Computed values

Within rev-vdW-DF2//r2SCAN+rVV10, the reaction PH3(g) + Cl* → PH2* + HCl(g) (exchange with a surface group; the two bonds swap partners) at a surface Si atom on Cl/Si(111) (1.15 nm² supercell) (remark: not checked against measurements) is found to have a binding energy of the reactant to the surface (negative if bound) of -0.15 eV and an energy of the separated products relative to the separated reactants of 0.43 eV. Within rev-vdW-DF2//r2SCAN+rVV10, the etch step *HfCl + HCl(g) → *HfCl-Cl + H (on 1 O), where Cl is shared with Hf (HCl splitting its H-Cl bond; once the site has reacted with 1 HCl) on bare monoclinic HfO2(001) (1.06 nm² cell) (remark: not checked against measurements; the surface is metastable, as it has a lower form) is found to have an adsorption energy E_ads prior to reaction, with negative values for exothermic adsorption of -0.22 eV and a ΔE_rxn (separated reactants → product) of -0.88 eV. The etch step (*C)3Si• + CH3Cl(g) → (*C)3SiCl + CH3(g) (the dangling bond taking Cl from CH3Cl) on 4H-SiC(0001) with a single hydrogen atom chemisorbed on each first-layer Si atom (0.98 nm² surface cell) was studied in HSE06-D3(BJ)//r2SCAN+rVV10 (remark: not checked against measurements; on the hexagonally stacked one of this polytype's two terraces), where its adsorption energy ΔE_ads of the unreacted species (more negative = more strongly bound) equals -0.24 eV, its energy of the separated products relative to the separated reactants equals -1.17 eV, its ΔE_rxn from isolated reactants to adsorbed products (before desorption) equals -1.28 eV and its energy required to desorb the volatile reaction product equals 0.11 eV. The reaction O-H* + Al(acac)3 → O-Al(acac)2* + Hacac (first ligand exchange) on OH-terminated α-cristobalite SiO2(101) with 4.9 OH nm⁻² as single silanols (1.63 nm² supercell) was studied in HSE06-D3(BJ)//r2SCAN+rVV10 with a ωB97M-V cluster correction (remark: not checked against measurements), where its binding energy of the reactant to the surface (negative if bound) equals -1.53 eV, its energy of the separated products relative to the separated reactants equals -0.69 eV, its E(adsorbed products before desorption) − E(separated reactants) equals -1.45 eV and its energy change on desorption of the product molecule (adsorbed → gas) equals 0.76 eV. The reaction SbH3(g) → SbH2* + H* (dissociative adsorption; SbH2 goes to the Ge adatom and H to the Ge rest atom) at an adatom and the nearest rest atom (bare Ge and bare Ge) on clean Ge(111)-(2×2) adatom reconstruction (1.66 nm² surface cell) was studied in r2SCAN+rVV10 (remark: not checked against measurements), where its E_ads of the unreacted molecule (negative = bound) equals -0.33 eV and its reaction energy ΔE, separated reactants → product equals -1.33 eV. Within r2SCAN+rVV10, the reaction GeCl4(g) + H* → GeCl3* + HCl(g) (exchange with a surface group; the two bonds swap partners) at a surface Ge atom next to Si on hydrogen-terminated Si(001)-2×1 surface (2.36 nm² supercell) (remark: not checked against measurements) is found to have a binding energy of the reactant to the surface (negative if bound) of -0.34 eV and an energy of the separated products relative to the separated reactants of -0.44 eV. The reaction Al(CH3)3(g) → Al(CH3)2* + CH3* (dissociative adsorption; Al(CH3)2 goes to the N atom and CH3 to the Al atom) at two top atoms that face each other across a trough (bare Al and bare N) on clean AlN(10-10) (1.23 nm² cell) was studied in r2SCAN+rVV10 (remark: not checked against measurements), where its E_ads of the unreacted molecule (negative = bound) equals -3.02 eV and its reaction energy ΔE, separated reactants → product equals -3.36 eV. Within RPBE//r2SCAN+rVV10, the reaction H2O(g) + Cl* → OH* + HCl(g) (exchange with a surface group; the molecule's H atom bonds to the surface group's Cl atom, and the rest of the molecule stays on the surface) at a surface In atom on H-passivated InN(0001), except at the reaction site (three-quarters of the surface atoms H-terminated, an adjacent In among them, A = 1.30 nm² per cell) (remark: not checked against measurements) is found to have an E_ads of the unreacted molecule (negative = bound) of -0.76 eV and an overall reaction energy, from separated reactants to separated products of 0.74 eV. Within rev-vdW-DF2//r2SCAN+rVV10, the etch step (*N)(*O)2Si(NH2) + HF(g) → (*O)2SiF(NH2) + *NH (HF breaking the Si-N back bond) on amorphous Si2N2O surface bearing 1.7 NH2 groups, 3.4 OH groups and 3.4 NH groups per square nanometer (cleavage of the 1.72 Å bond of the Si initially coordinated by O at 1.63 and 1.64 Å and N at 1.71 and 1.72 Å, cell area 1.18 nm²) (remark: not checked against measurements; one patch of a glass that a learned potential made; one site of one small amorphous model; the surface is metastable, as it has a lower form) is found to have an adsorption energy ΔE_ads of the unreacted species (more negative = more strongly bound) of -0.94 eV. The reaction O-H* + Sn(OMe)4 → O-Sn(OMe)3* + MeOH (first ligand exchange) on hydroxylated bixbyite In2O3(111) with 3.4×10¹⁴ cm⁻² bridging OH groups (1.78 nm² surface cell) was studied in RPBE//r2SCAN+rVV10 (remark: not checked against measurements), where its E_ads of the unreacted molecule (negative = bound) equals -0.49 eV, its overall reaction energy, from separated reactants to separated products equals 0.28 eV, its energy of reaction from isolated reactants to isolated products, at the best site identified equals -0.27 eV, its energy of reaction from isolated reactants to adsorbed products, before any product desorbs equals 0.12 eV and its energy needed to release the adsorbed product into the gas phase equals 0.15 eV. The etch step (*N)2(*NH)Si(OCH3) + HF(g) → (*N)2(*NH)SiF + CH3OH(g) (HF replacing OCH3) on NH2/NH-terminated β-Si3N4(0001) (6.0 NH2/nm², 6.0 NH/nm²) (1.50 nm² surface cell) was studied in HSE06-D3(BJ)//r2SCAN+rVV10 with a CCSD(T) cluster correction (remark: not checked against measurements), where its adsorption energy ΔE_ads of the unreacted species (more negative = more strongly bound) equals -0.77 eV. The reaction O-H* + MoO2Cl2 → O-MoO2Cl* + HCl (first ligand exchange) on hydroxylated m-ZrO2(-111) with 2.3 terminal OH, 2.3 bridging OH and 2.3 H2O per nm² (1.33 nm² supercell) was studied in r2SCAN+rVV10 (remark: not checked against measurements; includes a rearrangement of the surface; other bonds change too), where its binding energy of the reactant to the surface (negative if bound) equals -2.31 eV. The reaction O-SiH2Cl* + H2O → O-SiH2(OH)* + HCl (co-reactant's ligand exchange; following O-H* + SiH2Cl2 → O-SiH2Cl* + HCl; the grafted Si is bonded to one O of the surface) on a-InGaZnO4 surface, OH coverage 6.9 nm⁻² (1.16 nm² surface cell) was studied in rev-vdW-DF2//r2SCAN+rVV10 (remark: not checked against measurements; one patch of a glass that a learned potential made), where its E_ads of the unreacted molecule (negative = bound) equals -0.68 eV and its energy of reaction from isolated reactants to isolated products, at the best site identified equals -0.11 eV. The ligand transfer F* + SiHCl(CH3)2 → Cl* + SiHF(CH3)2, which hands Cl to a top Zr atom (originally bonded to 6 F) on amorphous ZrF4 (a-ZrF4) (1.39 nm² surface cell) was studied in r2SCAN+rVV10 (remark: not checked against measurements; one site of one small amorphous model), where its adsorption energy E_ads prior to reaction, with negative values for exothermic adsorption equals -0.73 eV, its net reaction energy including product desorption, relative to the separated reactants equals -0.14 eV, its energy of reaction from the isolated reactants to the adsorbed products, without desorption equals -0.88 eV and its energy of the desorbed gaseous product relative to its adsorbed state equals 0.75 eV. The etch step HF(g) → F (on 1 Mo) + H (on 1 N) (HF splitting its H-F bond, starting over Mo and N) on Mo2N(001) (β phase, bare surface) (1.44 nm² surface cell) was studied in r2SCAN+rVV10 (remark: not checked against measurements; its electronic state is in doubt; r2SCAN+rVV10's magnetism here may be an artefact; the surface is metastable, as it has a lower form), where its adsorption energy E_ads prior to reaction, with negative values for exothermic adsorption equals -0.52 eV and its ΔE_rxn (separated reactants → product) equals -1.29 eV. The ligand transfer F* + Zn(CH3)2 → CH3* + ZnF(CH3), which hands CH3 to a top In atom (originally bonded to 6 F) on InF3(01-12) (1.17 nm² surface cell) was studied in rev-vdW-DF2//r2SCAN+rVV10 (remark: not checked against measurements), where its adsorption energy E_ads prior to reaction, with negative values for exothermic adsorption equals -0.21 eV, its energy of reaction from the isolated reactants to the adsorbed products, without desorption equals -1.21 eV and its ΔE (separated reactants → separated products, most stable surface structure found) equals 0.22 eV. Within rev-vdW-DF2//r2SCAN+rVV10, the reaction O-H* + Y(MeCp)3 → O-Y(MeCp)2* + MeCpH (first ligand exchange) on hydroxylated bixbyite Y2O3(111) with 3.1×10¹⁴ cm⁻² bridging OH groups (1.94 nm² surface cell) (remark: not checked against measurements) is found to have an E_ads of the unreacted molecule (negative = bound) of -1.30 eV, an overall reaction energy, from separated reactants to separated products of -0.11 eV, an energy of reaction from isolated reactants to isolated products, at the best site identified of -0.87 eV, an energy of reaction from isolated reactants to adsorbed products, before any product desorbs of -0.92 eV and an energy needed to release the adsorbed product into the gas phase of 0.81 eV. Within RPBE//r2SCAN+rVV10, the reaction OH* + HCOOH → O2CH* + H2O (surface group's replacement) on hydroxylated (010) surface of β-Ga2O3 with terminal and bridging OH densities of 5.8 and 5.8 nm⁻², respectively (1.37 nm² surface cell) (remark: not checked against measurements) is found to have an E_ads of the unreacted molecule (negative = bound) of -0.14 eV, an overall reaction energy, from separated reactants to separated products of -0.11 eV, an energy of reaction from isolated reactants to isolated products, at the best site identified of -0.24 eV, an energy of reaction from isolated reactants to adsorbed products, before any product desorbs of -0.26 eV and an energy needed to release the adsorbed product into the gas phase of 0.15 eV. The reaction W(CO)6 → W(CO)5* + CO (neutral ligand's displacement) on hydroxyl-terminated α-Al2O3(0001), 15.3 bridging OH per nm² (1.37 nm² surface cell) was studied in RPBE//r2SCAN+rVV10 (remark: not checked against measurements), where its E_ads of the unreacted molecule (negative = bound) equals 0.17 eV, its overall reaction energy, from separated reactants to separated products equals 1.73 eV, its energy of reaction from isolated reactants to isolated products, at the best site identified equals 1.56 eV, its energy of reaction from isolated reactants to adsorbed products, before any product desorbs equals 1.79 eV and its energy needed to release the adsorbed product into the gas phase equals -0.05 eV. The ligand transfer F* + Al(CH3)2(OCH3) → OCH3* + AlF(CH3)2, which hands OCH3 to a top La atom (originally bonded to 9 F) on LaF3(0001) (1.33 nm² surface cell) was studied in RPBE//r2SCAN+rVV10 (remark: not checked against measurements), where its adsorption energy E_ads prior to reaction, with negative values for exothermic adsorption equals -0.89 eV.